Computed values

r2SCAN+rVV10 run on β-Si3N4(0001) with 6.0 NH2 and 6.0 NH per nm², band of the bend of NH bonded to two Si (one mode per cell) at the reacting site after the step N-MoF5* + N2H4 → N-MoF4(NHNH2)* + HF (earlier: MoF6 binds at N-H and loses F as HF; one surface proton had also moved), 1.5 nm² cell (remark: such values missed their lab check in r2SCAN+rVV10; the product may have lower forms) finished: harmonic wavenumber = 1185 cm-1, harmonic wavenumber with D in place of H = 1015 cm-1
rev-vdW-DF2 run on hydroxylated α-Al2O3(0001) with a bridging OH density of 15.3 nm⁻², band of the bend of OH bonded to two Al (the highest in wavenumber of 3 such; 4 modes per cell) at the reacting site after the step O-H* + MoF6 → O-MoF5* + HF, in-plane cell area of 1.4 nm² (remark: such values missed their lab check in r2SCAN+rVV10; the product may have lower forms) finished: harmonic wavenumber (intensity-weighted mean) = 947 cm-1
rev-vdW-DF2 run on amorphous SiO2 with a surface OH density of 4.1 nm⁻², band of the bend of OH bonded to Hf and Si (one mode per cell) at the reacting site before the step O-H* + O-HfCl3* → (O)2HfCl2* + HCl (earlier: HfCl4 binds at O-H and loses Cl as HCl), in-plane cell area of 1.5 nm² (remark: such values missed their lab check in r2SCAN+rVV10; one small patch, and a learned potential made the glass) finished: harmonic wavenumber = 1188 cm-1
DFT-PBEsol run on hydrogen-terminated silicon (111) with one hydrogen atom on every surface atom, band of the bend of SiH bonded to three Si (mixed with the symmetric Si-C stretch of CH3 bonded to Si; 9 modes per cell) at the reacting site after the step Si-H* + SiMe3(NMe2) → Si-SiMe3* + HNMe2, in-plane cell area of 1.2 nm² (remark: the product may have lower forms) finished: harmonic wavenumber (intensity-weighted mean) = 599 cm-1
DFT-PBEsol run on Ge(110) surface with all other sites capped by H, band of the bend of GeH bonded to three Ge (the higher in wavenumber of 2 such; one mode per cell) at the reacting site after the step GeH3* → GeH* + H2(g) (at two bonded surface atoms (Ge-GeH3 and Ge-H)), in-plane cell area of 1.4 nm² (remark: the product may have lower forms) finished: harmonic wavenumber = 571 cm-1
ωB97X-D3(BJ) run on gaseous OsS2⁺, doublet, cation of: osmium disulfide finished: harmonic wavenumber (mode 1 of 3 in ascending order) = 207 cm-1, harmonic wavenumber (mode 2 of 3 in ascending order) = 588 cm-1, harmonic wavenumber (mode 3 of 3 in ascending order) = 637 cm-1
PBEsol at r2SCAN's lattice run on monoclinic Ga2O3, interstitial carbon, charge +2, C1 symmetry, local vibrational mode: the 3rd highest of 3 (remark: its lab check passed, but had no case like this; may lie within the host's longitudinal optical band) finished: harmonic wavenumber = 805 cm-1
DFT-PBEsol run on Si0.5Ge0.5(100)-(2×1), with one H on each dimer atom, band of the bend of GeH bonded to Ge and two Si (2 modes per cell) at the reacting site before the step Si-H* + HfCl4 → Si-HfCl3* + HCl, 1.2 nm² cell (remark: one random arrangement of the alloy) finished: harmonic wavenumber (intensity-weighted mean) = 537 cm-1
RPBE at r2SCAN's lattice run on HfO2 (Pca21), complex of interstitial hydrogen and silicon at the hafnium position, charge -1, C1 symmetry, local vibrational mode: the highest of 6, mainly a stretch of Si-H finished: harmonic wavenumber = 2706 cm-1
ωB97X-D3(BJ) run on gaseous SiClI2, name: chlorodiiodosilyl radical finished: harmonic wavenumber (mode 1 of 6 in ascending order) = 79 cm-1, harmonic wavenumber (mode 2 of 6 in ascending order) = 118 cm-1, harmonic wavenumber (mode 3 of 6 in ascending order) = 163 cm-1, harmonic wavenumber (mode 4 of 6 in ascending order) = 326 cm-1, harmonic wavenumber (mode 5 of 6 in ascending order) = 439 cm-1, harmonic wavenumber (mode 6 of 6 in ascending order) = 565 cm-1
r2SCAN+rVV10 run on hydroxylated monoclinic ZrO2(-111), with 2.3 terminal OH, 2.3 bridging OH and 2.3 H2O per nm², band of the O-H stretch of hydrogen-bonded OH2 bonded to Zr (3 modes per cell), 1.3 nm² cell (remark: such values missed their lab check in r2SCAN+rVV10) finished: harmonic wavenumber (intensity-weighted mean) = 2912 cm-1, harmonic wavenumber with D in place of H = 2123 cm-1
DFT-PBEsol run on clean Si0.25Ge0.75(001)-2×1, band of the symmetric Si-H stretch of SiH3 bonded to Si (one mode per cell) at the reacting site after the step SiH4(g) → SiH3* + H* (at the two atoms of one dimer (bare Si and bare Si)), 2.5 nm² cell (remark: the product may have lower forms) finished: harmonic wavenumber = 2126 cm-1
HSE06 at r2SCAN's lattice run on 4H-SiC (P63mc), complex of interstitial fluorine and silicon on the carbon site, 4H polytype, charge +1, Cs symmetry, local vibrational mode: the 2nd highest of 2, in a phonon gap (remark: its lab check passed, but had no case like this) finished: harmonic wavenumber = 684 cm-1